First-principles data

InGaZnO₄ (amorphous, low density, 4.75 g/cm³), 24 In atoms, defect-free, quenched sample 1 | LAK on r2SCAN geometries (remark: such values missed their lab check, which had only other elements; a learned potential made the glass) | mean size of the quadrupole coupling C_Q of ¹¹⁵In (over all) 262 MHz | mean size of the quadrupole coupling C_Q of ¹¹⁵In (over the 18 bonded to 5 O) 263 MHz | mean size of the quadrupole coupling C_Q of ¹¹⁵In (over the 4 bonded to 6 O) 235 MHz